Calculated properties

## ScGa(BO₃)₂ (R-3)
hybrid DFT (HSE06) results
calculated band gap: 6.51 eV

## Ga₂VO₄ (P4₁22)
r²SCAN+U results
density: 5.79 g/cm³
energy above competing phases: 35 meV/atom